the gas-phase reaction SiCl3(NC4H8) → SiCl3 + NC4H8 (NC4H8: pyrrolidino) was studied in a collision-limit estimate on ωB97M-V//PBE0-D3(BJ) (remark: not checked against measurements), where its log10 of an upper bound on the high-pressure rate constant in s⁻¹ at 200 °C equals -25.6, its log10 of an upper bound on the high-pressure rate constant in s⁻¹ at 300 °C equals -17.7 and its log10 of an upper bound on the high-pressure rate constant in s⁻¹ at 400 °C equals -12.1.
the gas-phase reaction RhCp(CO)(PMe3) → RhCp(CO) + PMe3 was studied in a collision-limit estimate on PBE0-D3(BJ) (remark: not checked against measurements; a ground state's spin is unsure), where its log10 of an upper bound on the high-pressure rate constant in s⁻¹ at 200 °C equals -9.2, its log10 of an upper bound on the high-pressure rate constant in s⁻¹ at 300 °C equals -4.2 and its log10 of an upper bound on the high-pressure rate constant in s⁻¹ at 400 °C equals -0.8.
Within a collision-limit estimate on ωB97M-V//PBE0-D3(BJ), the gas-phase reaction SnH3F → SnH2F + H (remark: not checked against measurements) is found to have a log10 of an upper bound on the high-pressure rate constant in s⁻¹ at 200 °C of -17.4, a log10 of an upper bound on the high-pressure rate constant in s⁻¹ at 300 °C of -11.4 and a log10 of an upper bound on the high-pressure rate constant in s⁻¹ at 400 °C of -7.2.
the gas-phase reaction Ba(OH)2 → Ba(OH) + OH was studied in a collision-limit estimate on ωB97M(2)//PBE0-D3(BJ) (remark: not checked against measurements), where its log10 of an upper bound on the high-pressure rate constant in s⁻¹ at 200 °C equals -31.3, its log10 of an upper bound on the high-pressure rate constant in s⁻¹ at 300 °C equals -23.0 and its log10 of an upper bound on the high-pressure rate constant in s⁻¹ at 400 °C equals -17.1.
the gas-phase reaction SiH3(nPr) → SiH3 + nPr was studied in a collision-limit estimate on ωB97M-V//PBE0-D3(BJ) (remark: not checked against measurements), where its log10 of an upper bound on the high-pressure rate constant in s⁻¹ at 200 °C equals -20.5, its log10 of an upper bound on the high-pressure rate constant in s⁻¹ at 300 °C equals -13.6 and its log10 of an upper bound on the high-pressure rate constant in s⁻¹ at 400 °C equals -8.8.
Within a collision-limit estimate on r²SCAN-D4//PBE0-D3(BJ), the gas-phase reaction GeF4(NH3) → GeF4 + NH3 (remark: not checked against measurements) is found to have a log10 of an upper bound on the high-pressure rate constant in s⁻¹ at 200 °C of 8.7, a log10 of an upper bound on the high-pressure rate constant in s⁻¹ at 300 °C of 10.1 and a log10 of an upper bound on the high-pressure rate constant in s⁻¹ at 400 °C of 11.1.
the gas-phase reaction V(SiH3)Cl3 → VCl3 + SiH3 was studied in a collision-limit estimate on CCSD(T)//PBE0-D3(BJ) (remark: not checked against measurements; the program warned about an electronic state), where its log10 of an upper bound on the high-pressure rate constant in s⁻¹ at 200 °C equals -0.5, its log10 of an upper bound on the high-pressure rate constant in s⁻¹ at 300 °C equals 2.7 and its log10 of an upper bound on the high-pressure rate constant in s⁻¹ at 400 °C equals 4.9.
the gas-phase reaction RhCp(CO)(OH2) → RhCp(CO) + H2O was studied in a collision-limit estimate on ωB97M(2)//PBE0-D3(BJ) (remark: not checked against measurements; a ground state's spin is unsure), where its log10 of an upper bound on the high-pressure rate constant in s⁻¹ at 200 °C equals 8.1, its log10 of an upper bound on the high-pressure rate constant in s⁻¹ at 300 °C equals 9.7 and its log10 of an upper bound on the high-pressure rate constant in s⁻¹ at 400 °C equals 10.7.
Within a collision-limit estimate on PBE0-D3(BJ), the gas-phase reaction Ti(tBu)4 → Ti(tBu)3 + tBu (remark: not checked against measurements) is found to have a log10 of an upper bound on the high-pressure rate constant in s⁻¹ at 200 °C of 1.7, a log10 of an upper bound on the high-pressure rate constant in s⁻¹ at 300 °C of 5.1 and a log10 of an upper bound on the high-pressure rate constant in s⁻¹ at 400 °C of 7.5.
Within a collision-limit estimate on r²SCAN-D4//PBE0-D3(BJ), the gas-phase reaction [AlCl2(NEt2)]2 → 2 AlCl2(NEt2) (remark: not checked against measurements) is found to have a log10 of an upper bound on the high-pressure rate constant in s⁻¹ at 200 °C of -8.4, a log10 of an upper bound on the high-pressure rate constant in s⁻¹ at 300 °C of -3.3 and a log10 of an upper bound on the high-pressure rate constant in s⁻¹ at 400 °C of 0.2.
the gas-phase reaction SnMe3(iPr-amd) → SnMe3 + iPr-amd (iPr-amd: N,N'-diisopropylacetamidinato) was studied in a collision-limit estimate on ωB97M-V//PBE0-D3(BJ) (remark: not checked against measurements), where its log10 of an upper bound on the high-pressure rate constant in s⁻¹ at 200 °C equals -13.1, its log10 of an upper bound on the high-pressure rate constant in s⁻¹ at 300 °C equals -7.2 and its log10 of an upper bound on the high-pressure rate constant in s⁻¹ at 400 °C equals -3.1.
Within a collision-limit estimate on ωB97M(2)//PBE0-D3(BJ), the gas-phase reaction Pt(CO)3(NMe3) → Pt(CO)2(NMe3) + CO (remark: not checked against measurements) is found to have a log10 of an upper bound on the high-pressure rate constant in s⁻¹ at 200 °C of 11.4 and a log10 of an upper bound on the high-pressure rate constant in s⁻¹ at 300 °C of 12.6.
the gas-phase reaction Ta(OMe)5 → Ta(OMe)4 + OMe was studied in a collision-limit estimate on r²SCAN-D4//PBE0-D3(BJ) (remark: not checked against measurements), where its log10 of an upper bound on the high-pressure rate constant in s⁻¹ at 200 °C equals -25.5, its log10 of an upper bound on the high-pressure rate constant in s⁻¹ at 300 °C equals -17.7 and its log10 of an upper bound on the high-pressure rate constant in s⁻¹ at 400 °C equals -12.3.
the gas-phase reaction InHMe2 → InHMe + Me was studied in a collision-limit estimate on r²SCAN-D4//PBE0-D3(BJ) (remark: not checked against measurements), where its log10 of an upper bound on the high-pressure rate constant in s⁻¹ at 200 °C equals -8.7, its log10 of an upper bound on the high-pressure rate constant in s⁻¹ at 300 °C equals -4.0 and its log10 of an upper bound on the high-pressure rate constant in s⁻¹ at 400 °C equals -0.8.
Within a collision-limit estimate on ωB97M-V//PBE0-D3(BJ), the gas-phase reaction BH2(NH2) → BH(NH2) + H (remark: not checked against measurements) is found to have a log10 of an upper bound on the high-pressure rate constant in s⁻¹ at 200 °C of -32.4, a log10 of an upper bound on the high-pressure rate constant in s⁻¹ at 300 °C of -23.8 and a log10 of an upper bound on the high-pressure rate constant in s⁻¹ at 400 °C of -17.7.
the gas-phase reaction TeH(SMe) → TeH + SMe was studied in a collision-limit estimate on CCSD(T)//PBE0-D3(BJ) (remark: not checked against measurements; spin-orbit coupling is treated only roughly), where its log10 of an upper bound on the high-pressure rate constant in s⁻¹ at 200 °C equals -5.3, its log10 of an upper bound on the high-pressure rate constant in s⁻¹ at 300 °C equals -1.5 and its log10 of an upper bound on the high-pressure rate constant in s⁻¹ at 400 °C equals 1.2.